Relaxed structures from a DFT study of Mg on Ga's site at the Sb core of the 90° Shockley partial in GaSb (F-43m)

They can include metastable forms and reference structures, such as a clean host or a free molecule. Learned potentials proposed many of the starting structures, and made any amorphous part.

The defect in the dipole's cell (Ga287MgSb288, charge -1), relaxed in r2SCAN:
576
Lattice="21.2393 -21.3152 0.0118 23.7565 21.3152 -0.032 0 0 17.3492" pbc="T T T"
Sb 22.119 -18.207 0.009
Ga 24.594 -17.311 0.009
Sb 24.489 -14.654 0.006
Ga 19.488 -13.745 0.008
Ga 26.956 -13.721 0.001
Sb 11.885 -11.08 0.013
Sb 19.447 -11.082 0.007
Sb 26.92 -11.081 0
Ga 21.955 -10.205 0.004
Sb 29.427 -7.569 -0.002
Sb 21.982 -7.546 0.006
Ga 24.489 -6.658 0.003
Ga 31.919 -6.701 0.019
Ga 9.302 -6.616 0.014
Ga 16.983 -6.639 -0.002
Sb 31.973 -4.058 0.025
Sb 39.192 -4.097 -0.014
Sb 9.209 -3.952 0.016
Sb 24.602 -3.998 0.002
Ga 4.144 -3.102 0.016
Ga 19.653 -3.106 0.001
Ga 27.112 -3.102 -0.003
Sb 20.006 -0.459 0.002
Ga 1.226 0.449 0.034
Sb 22.861 3.101 -0.001
Sb 38.357 3.083 -0.001
Sb 15.52 3.234 0
Ga 25.39 4.003 0.001
Ga 40.849 4.025 -0.021
Ga 17.999 4.054 0.003
Sb 33.102 6.628 0.004
Sb 18.07 6.686 0.008
Sb 25.508 6.662 0
Ga 28.033 7.54 0.004
Ga 35.635 7.542 -0.014
Ga 20.555 7.563 0
Sb 13.125 10.183 -0.013
Sb 20.577 10.209 0.005
Sb 28.067 10.206 -0.002
Ga 15.607 11.056 0.033
Ga 23.063 11.107 -0.006
Ga 30.582 11.1 0.01
Sb 23.022 13.763 -0.008
Sb 30.554 13.77 -0.007
Ga 18.046 14.58 -0.013
Ga 25.513 14.655 -0.013
Sb 25.406 17.313 -0.019
Ga 20.389 18.186 -0.017
Sb 3.768 -0.447 0.099
Ga 8.598 0.43 0.077
Ga 33.12 3.941 0.076
Sb 15.574 13.693 0.081
Ga 34.476 -3.23 0.173
Ga 14.947 0.676 0.342
Sb 34.932 -0.659 0.647
Ga 12.658 0.663 1.338
Sb 37.583 -0.655 1.878
Sb 13.225 -3.855 2.001
Sb 11.88 3.154 2.022
Sb 30.628 -11.1 2.146
Ga 13.173 -6.543 2.092
Ga 15.855 -3.042 2.142
Sb 31.106 -0.588 2.13
Ga 26.274 0.453 2.096
Ga 42.499 0.471 2.138
Ga 7.031 4.054 2.119
Ga 14.29 4.147 2.134
Sb 36.926 6.64 2.148
Ga 9.419 7.59 2.096
Sb 21.644 17.291 2.149
Ga 24.113 18.195 2.145
Sb 18.384 -18.19 2.173
Ga 20.874 -17.295 2.178
Sb 20.751 -14.642 2.174
Sb 28.191 -14.623 2.152
Ga 15.684 -13.752 2.174
Ga 23.243 -13.761 2.172
Sb 15.668 -11.074 2.168
Sb 23.196 -11.107 2.17
Ga 33.127 -10.283 2.164
Ga 10.625 -10.156 2.19
Ga 18.188 -10.189 2.178
Ga 25.684 -10.215 2.172
Sb 33.11 -7.659 2.172
Sb 25.701 -7.568 2.171
Sb 10.634 -7.459 2.178
Sb 18.216 -7.521 2.186
Ga 20.743 -6.652 2.178
Ga 28.192 -6.698 2.164
Sb 28.269 -4.053 2.165
Sb 5.453 -3.967 2.193
Sb 20.863 -3.991 2.185
Ga 37.974 -3.261 2.169
Ga 30.747 -3.188 2.182
Ga 23.389 -3.094 2.17
Ga 7.96 -3.019 2.229
Sb 16.411 -0.429 2.243
Sb 23.722 -0.445 2.153
Ga 18.903 0.446 2.204
Ga 5.082 0.457 2.248
Sb 4.596 3.1 2.167
Sb 19.153 3.101 2.174
Sb 26.652 3.099 2.154
Sb 34.415 3.115 2.245
Ga 21.651 3.998 2.171
Ga 29.235 3.95 2.161
Ga 36.973 3.959 2.155
Sb 29.309 6.631 2.162
Sb 21.769 6.654 2.168
Sb 14.355 6.757 2.17
Ga 31.852 7.506 2.2
Ga 16.85 7.561 2.176
Ga 24.269 7.557 2.167
Sb 16.855 10.192 2.191
Sb 24.307 10.218 2.166
Sb 31.871 10.203 2.175
Ga 19.331 11.09 2.172
Ga 26.813 11.112 2.164
Sb 19.286 13.736 2.17
Sb 26.787 13.776 2.159
Ga 21.759 14.638 2.16
Ga 29.294 14.684 2.165
Sb 23.764 20.853 2.156
Ga 35.574 -6.776 2.287
Sb 35.52 -4.144 2.401
Sb 7.674 -0.356 2.414
Mg 33.572 0.53 2.736
Sb 12.668 -0.377 3.87
Ga 12.077 -2.971 4.225
Sb 41.199 -0.458 4.239
Ga 29.866 0.405 4.209
Ga 38.607 0.451 4.167
Ga 10.675 4.107 4.221
Sb 10.658 6.735 4.25
Sb 22.127 -18.204 4.345
Ga 24.603 -17.307 4.348
Sb 24.481 -14.659 4.341
Sb 16.973 -14.646 4.337
Ga 19.483 -13.76 4.342
Ga 26.959 -13.771 4.336
Sb 19.447 -11.098 4.34
Sb 26.905 -11.127 4.336
Ga 29.387 -10.257 4.322
Ga 21.955 -10.217 4.34
Ga 14.397 -10.147 4.328
Sb 21.985 -7.558 4.34
Sb 29.376 -7.629 4.334
Sb 14.41 -7.455 4.302
Ga 31.876 -6.847 4.342
Ga 24.486 -6.661 4.338
Sb 31.856 -4.238 4.337
Sb 24.599 -4.006 4.335
Ga 4.11 -3.116 4.348
Ga 27.103 -3.113 4.33
Sb 3.753 -0.457 4.348
Sb 27.366 -0.46 4.311
Ga 1.244 0.457 4.323
Sb 30.479 3.03 4.341
Sb 15.439 3.1 4.277
Sb 22.877 3.102 4.335
Sb 38.317 3.108 4.305
Sb 8.207 3.228 4.322
Ga 17.926 3.983 4.336
Ga 25.408 3.999 4.323
Ga 40.838 4.004 4.303
Sb 18.039 6.636 4.342
Sb 25.524 6.665 4.327
Ga 20.528 7.53 4.335
Ga 35.636 7.523 4.33
Ga 13.13 7.6 4.337
Ga 28.05 7.554 4.324
Sb 13.119 10.222 4.343
Sb 20.562 10.183 4.333
Sb 28.093 10.229 4.326
Ga 23.048 11.091 4.333
Ga 30.614 11.146 4.333
Sb 23.009 13.748 4.328
Sb 30.62 13.835 4.325
Ga 18.047 14.602 4.348
Ga 25.499 14.64 4.324
Sb 25.381 17.296 4.315
Ga 20.396 18.207 4.31
Sb 11.885 -11.093 4.353
Ga 16.957 -6.602 4.353
Ga 9.386 -6.495 4.355
Sb 39.204 -4.066 4.356
Sb 17.044 -3.931 4.363
Sb 9.411 -3.785 4.357
Ga 19.618 -3.084 4.35
Sb 19.987 -0.439 4.425
Ga 15.153 0.429 4.391
Ga 22.537 0.452 4.362
Ga 33.121 3.909 4.416
Sb 33.099 6.607 4.408
Ga 15.619 11.037 4.366
Sb 15.597 13.663 4.404
Ga 34.252 -3.266 4.606
Ga 8.79 0.661 4.688
Sb 33.727 -0.712 5.238
Ga 11.071 0.652 5.692
Sb 31.069 -0.697 6.295
Sb 37.637 -0.502 6.422
Ga 42.482 0.453 6.407
Sb 11.821 3.14 6.37
Ga 9.43 7.571 6.44
Sb 18.361 -18.204 6.507
Ga 20.857 -17.31 6.512
Sb 20.74 -14.653 6.514
Sb 28.19 -14.615 6.52
Ga 23.235 -13.772 6.513
Ga 15.704 -13.742 6.505
Sb 15.674 -11.07 6.491
Sb 23.187 -11.116 6.512
Sb 30.632 -11.109 6.488
Ga 33.118 -10.254 6.525
Ga 10.624 -10.16 6.521
Ga 18.195 -10.196 6.506
Ga 25.676 -10.227 6.503
Sb 25.688 -7.58 6.509
Sb 33.109 -7.631 6.535
Sb 10.632 -7.465 6.522
Sb 18.227 -7.533 6.503
Ga 20.751 -6.658 6.507
Ga 28.18 -6.724 6.505
Ga 13.167 -6.547 6.492
Sb 28.227 -4.086 6.511
Sb 5.426 -4.002 6.506
Sb 20.872 -4.001 6.504
Sb 13.213 -3.857 6.481
Ga 30.713 -3.299 6.494
Ga 37.952 -3.166 6.508
Ga 23.399 -3.103 6.506
Ga 7.92 -3.048 6.504
Sb 23.743 -0.456 6.521
Ga 26.25 0.472 6.499
Sb 4.596 3.113 6.506
Sb 19.129 3.09 6.508
Sb 26.635 3.113 6.5
Ga 14.307 4.003 6.462
Ga 21.642 3.984 6.499
Ga 29.2 3.983 6.476
Ga 37.04 3.985 6.519
Ga 7.043 4.066 6.518
Sb 21.762 6.646 6.502
Sb 14.333 6.652 6.484
Sb 29.292 6.655 6.5
Sb 36.952 6.657 6.496
Ga 16.819 7.524 6.51
Ga 24.267 7.542 6.495
Ga 31.823 7.553 6.538
Sb 16.843 10.166 6.532
Sb 24.304 10.203 6.497
Sb 31.86 10.233 6.515
Ga 19.326 11.058 6.503
Ga 26.81 11.092 6.494
Sb 19.296 13.703 6.498
Sb 26.775 13.755 6.49
Ga 21.759 14.643 6.493
Ga 29.278 14.654 6.488
Sb 21.649 17.302 6.481
Ga 24.121 18.205 6.483
Sb 23.793 20.868 6.457
Ga 35.602 -6.82 6.592
Ga 15.807 -3.003 6.556
Sb 7.334 -0.433 6.61
Ga 4.854 0.451 6.553
Ga 18.673 0.451 6.584
Sb 34.529 3.049 6.633
Sb 35.569 -4.198 6.662
Sb 16.07 -0.344 6.739
Ga 35.214 0.466 7.022
Sb 11.069 -0.41 8.201
Ga 38.896 0.427 8.535
Sb 14.442 -7.514 8.638
Ga 11.707 -3.002 8.551
Sb 27.531 -0.46 8.609
Sb 41.383 -0.468 8.618
Ga 30.115 0.436 8.562
Sb 30.477 3.079 8.638
Ga 10.688 4.086 8.557
Sb 10.65 6.711 8.607
Ga 13.135 7.552 8.65
Sb 22.122 -18.208 8.682
Ga 24.596 -17.31 8.682
Sb 24.49 -14.654 8.681
Sb 16.973 -14.639 8.68
Ga 19.482 -13.751 8.684
Ga 26.957 -13.72 8.676
Sb 11.88 -11.096 8.692
Sb 19.443 -11.088 8.682
Sb 26.922 -11.079 8.675
Ga 14.403 -10.192 8.665
Ga 21.952 -10.208 8.681
Ga 29.414 -10.21 8.656
Sb 29.428 -7.566 8.673
Sb 21.98 -7.548 8.683
Ga 24.488 -6.659 8.68
Ga 31.922 -6.703 8.697
Ga 9.3 -6.616 8.69
Ga 16.98 -6.645 8.674
Sb 31.969 -4.054 8.697
Sb 39.204 -4.103 8.651
Sb 9.208 -3.953 8.691
Sb 17.1 -3.984 8.67
Sb 24.6 -3.998 8.683
Ga 4.144 -3.101 8.688
Ga 19.65 -3.108 8.678
Ga 27.11 -3.102 8.677
Sb 20.005 -0.461 8.679
Ga 1.228 0.449 8.7
Ga 22.518 0.455 8.664
Sb 8.27 3.107 8.656
Sb 22.863 3.101 8.672
Sb 38.352 3.058 8.672
Sb 15.52 3.233 8.674
Ga 33.081 3.905 8.732
Ga 25.392 4.004 8.668
Ga 40.846 4.015 8.659
Ga 17.999 4.053 8.676
Sb 33.097 6.602 8.693
Sb 18.07 6.685 8.679
Sb 25.506 6.662 8.672
Ga 28.032 7.537 8.672
Ga 35.628 7.521 8.663
Ga 20.555 7.562 8.672
Sb 13.127 10.178 8.66
Sb 20.577 10.209 8.676
Sb 28.066 10.204 8.67
Ga 15.614 11.036 8.706
Ga 23.063 11.106 8.666
Ga 30.58 11.102 8.685
Sb 23.022 13.762 8.662
Sb 30.552 13.771 8.669
Ga 18.054 14.572 8.66
Ga 25.514 14.654 8.66
Sb 25.406 17.312 8.651
Ga 20.399 18.181 8.655
Sb 3.77 -0.447 8.768
Ga 8.598 0.43 8.75
Sb 15.588 13.668 8.752
Ga 34.475 -3.267 8.87
Ga 14.946 0.675 9.015
Sb 35.009 -0.693 9.427
Ga 12.658 0.663 10.011
Sb 37.653 -0.663 10.602
Sb 13.223 -3.858 10.675
Sb 11.88 3.153 10.697
Sb 18.392 -18.193 10.846
Sb 20.754 -14.641 10.848
Sb 28.192 -14.624 10.827
Ga 15.656 -13.797 10.85
Ga 23.247 -13.756 10.846
Sb 15.649 -11.107 10.843
Sb 23.202 -11.101 10.844
Sb 30.629 -11.101 10.821
Ga 33.13 -10.29 10.837
Ga 25.692 -10.204 10.847
Sb 33.115 -7.666 10.846
Sb 25.715 -7.553 10.846
Ga 28.21 -6.675 10.839
Ga 13.17 -6.546 10.767
Sb 28.301 -4.02 10.842
Ga 38.009 -3.282 10.849
Ga 23.385 -3.095 10.848
Ga 15.852 -3.044 10.816
Sb 31.099 -0.503 10.808
Sb 23.719 -0.445 10.833
Ga 26.27 0.455 10.778
Ga 42.519 0.471 10.802
Sb 4.597 3.1 10.84
Sb 19.153 3.102 10.848
Sb 26.642 3.102 10.83
Ga 36.934 3.852 10.835
Ga 21.653 3.999 10.845
Ga 29.218 3.959 10.837
Ga 7.032 4.053 10.794
Ga 14.29 4.145 10.808
Sb 29.3 6.636 10.837
Sb 36.884 6.565 10.825
Sb 21.768 6.655 10.843
Sb 14.356 6.754 10.845
Ga 9.42 7.588 10.771
Ga 24.267 7.558 10.841
Sb 24.306 10.218 10.839
Ga 19.334 11.085 10.846
Ga 26.812 11.11 10.838
Sb 19.292 13.73 10.844
Sb 26.786 13.775 10.833
Ga 21.765 14.634 10.834
Ga 29.291 14.687 10.838
Sb 21.652 17.286 10.821
Ga 24.12 18.192 10.818
Sb 23.779 20.852 10.825
Ga 20.88 -17.294 10.852
Ga 10.621 -10.161 10.864
Ga 18.173 -10.208 10.853
Sb 10.632 -7.462 10.852
Sb 18.208 -7.535 10.861
Ga 20.736 -6.659 10.854
Sb 5.451 -3.965 10.867
Sb 20.858 -3.996 10.861
Ga 30.798 -3.161 10.869
Ga 7.959 -3.018 10.903
Sb 16.408 -0.43 10.918
Ga 18.899 0.447 10.878
Ga 5.082 0.457 10.921
Ga 31.845 7.504 10.877
Ga 16.852 7.553 10.852
Sb 16.861 10.183 10.867
Sb 31.867 10.201 10.85
Ga 35.591 -6.822 10.957
Sb 34.286 3.007 10.962
Sb 35.563 -4.193 11.06
Sb 7.673 -0.356 11.088
Ga 33.543 0.44 11.307
Sb 12.666 -0.378 12.543
Ga 12.075 -2.971 12.898
Sb 41.249 -0.463 12.912
Ga 29.879 0.438 12.936
Ga 38.684 0.454 12.867
Ga 10.674 4.106 12.896
Sb 10.659 6.733 12.925
Sb 22.131 -18.204 13.019
Ga 24.606 -17.305 13.022
Sb 24.484 -14.657 13.015
Sb 16.973 -14.649 13.012
Ga 19.484 -13.76 13.014
Ga 26.962 -13.768 13.01
Sb 11.881 -11.105 13.024
Sb 19.448 -11.099 13.014
Sb 26.909 -11.123 13.01
Ga 29.39 -10.254 12.995
Ga 14.392 -10.157 13
Ga 21.956 -10.215 13.013
Sb 21.988 -7.557 13.013
Sb 29.382 -7.623 13.008
Sb 14.407 -7.462 12.975
Ga 31.883 -6.852 13.014
Ga 24.491 -6.658 13.012
Ga 16.954 -6.606 13.026
Ga 9.385 -6.493 13.028
Sb 31.877 -4.236 13.014
Sb 39.222 -4.078 13.042
Sb 24.607 -4.002 13.009
Sb 17.04 -3.934 13.037
Sb 9.409 -3.784 13.031
Ga 4.11 -3.116 13.024
Ga 19.613 -3.085 13.024
Ga 27.114 -3.109 13.008
Sb 3.756 -0.457 13.023
Sb 27.383 -0.455 12.984
Ga 1.248 0.458 12.998
Ga 22.529 0.453 13.037
Sb 15.439 3.1 12.952
Sb 22.875 3.103 13.011
Sb 30.443 3.057 13.037
Sb 38.327 3.096 12.986
Sb 8.207 3.227 12.997
Ga 17.927 3.982 13.012
Ga 25.405 4.002 13.004
Ga 40.846 4.006 12.975
Sb 18.04 6.636 13.021
Sb 25.521 6.668 13.004
Ga 20.529 7.53 13.011
Ga 35.63 7.508 13.005
Ga 13.131 7.597 13.011
Ga 28.047 7.553 13.005
Sb 13.122 10.218 13.018
Sb 20.562 10.182 13.011
Sb 28.091 10.23 13.002
Ga 15.624 11.024 13.043
Ga 23.048 11.09 13.01
Ga 30.61 11.151 13.005
Sb 23.01 13.747 13.005
Sb 30.617 13.839 12.998
Ga 18.057 14.591 13.024
Ga 25.5 14.639 12.999
Sb 25.382 17.295 12.991
Ga 20.412 18.198 12.987
Sb 19.981 -0.439 13.099
Ga 15.151 0.429 13.066
Ga 33.069 3.894 13.146
Sb 33.094 6.593 13.077
Sb 15.609 13.648 13.085
Ga 34.289 -3.296 13.223
Ga 8.788 0.66 13.364
Sb 33.795 -0.703 13.747
Ga 11.07 0.651 14.367
Sb 31.148 -0.672 14.965
Sb 11.821 3.139 15.044
Sb 37.686 -0.499 15.083
Ga 42.498 0.457 15.093
Ga 14.307 4.003 15.137
Ga 9.43 7.572 15.114
Sb 23.804 20.868 15.136
Sb 18.366 -18.201 15.181
Ga 20.861 -17.307 15.185
Sb 20.744 -14.65 15.187
Sb 28.19 -14.615 15.194
Ga 23.239 -13.768 15.186
Ga 15.706 -13.739 15.18
Sb 15.675 -11.068 15.165
Sb 23.192 -11.112 15.185
Sb 30.633 -11.108 15.161
Ga 33.119 -10.255 15.197
Ga 10.624 -10.159 15.191
Ga 18.196 -10.194 15.18
Ga 25.681 -10.221 15.177
Sb 25.697 -7.572 15.182
Sb 33.11 -7.632 15.209
Sb 10.632 -7.464 15.193
Sb 18.228 -7.532 15.176
Ga 20.752 -6.657 15.18
Ga 28.19 -6.711 15.179
Ga 13.167 -6.547 15.164
Sb 28.253 -4.07 15.183
Sb 5.425 -4.002 15.182
Sb 20.873 -4 15.175
Sb 13.213 -3.857 15.154
Ga 30.746 -3.276 15.169
Ga 37.957 -3.166 15.182
Ga 23.399 -3.102 15.178
Ga 7.92 -3.047 15.18
Ga 15.806 -3.002 15.229
Sb 23.743 -0.454 15.189
Ga 4.852 0.451 15.231
Ga 26.25 0.473 15.171
Sb 4.596 3.113 15.182
Sb 19.129 3.09 15.184
Sb 26.631 3.115 15.183
Ga 21.641 3.986 15.176
Ga 29.193 3.987 15.192
Ga 37.042 3.989 15.192
Ga 7.043 4.066 15.193
Sb 21.762 6.647 15.179
Sb 14.333 6.652 15.16
Sb 29.291 6.658 15.183
Sb 36.955 6.66 15.17
Ga 16.819 7.525 15.189
Ga 24.267 7.543 15.174
Ga 31.821 7.56 15.207
Sb 16.843 10.167 15.215
Sb 24.303 10.204 15.175
Sb 31.859 10.238 15.181
Ga 19.327 11.057 15.181
Ga 26.809 11.093 15.172
Sb 19.297 13.702 15.181
Sb 26.774 13.756 15.166
Ga 21.76 14.642 15.172
Ga 29.278 14.655 15.163
Sb 21.652 17.301 15.166
Ga 24.124 18.204 15.161
Ga 35.599 -6.81 15.254
Sb 35.567 -4.186 15.324
Sb 7.333 -0.432 15.286
Ga 18.67 0.451 15.259
Sb 34.531 3.049 15.303
Sb 16.067 -0.344 15.413
Ga 35.26 0.464 15.605
Sb 11.07 -0.409 16.876
Ga 11.708 -3.001 17.225
Ga 38.896 0.446 17.22
Ga 10.688 4.087 17.232
Ga 14.409 -10.181 17.338
Ga 29.413 -10.211 17.329
Sb 14.445 -7.505 17.31
Sb 17.102 -3.98 17.342
Sb 27.533 -0.462 17.268
Sb 41.379 -0.462 17.294
Ga 30.124 0.413 17.28
Ga 22.52 0.455 17.335
Sb 8.27 3.108 17.331
Sb 30.51 3.066 17.325
Sb 10.65 6.713 17.282
Ga 13.135 7.556 17.325
Sb 16.981 -14.628 17.354
